DFT results

Q: What does r²SCAN give for Mo$_{2}$TiTa (P2/m)?
A: The ΔE$_{f}$ is -0.08 eV per atom.

Task: estimate the PBEsol result for MgGeN2 (R3m).
Answer: ΔE$_{f}$ -0.48 eV per atom

Q: What does PET-OMAD-S (machine-learned potential) give for Pd$_{4}$CaSrP$_{4}$ (Cmmm)?
A: The ΔE$_{f}$ is -0.91 eV per atom.

Q: What does r²SCAN give for Zr2TaHfN4 (P-6m2)?
A: The ΔE$_{f}$ is -1.71 eV per atom.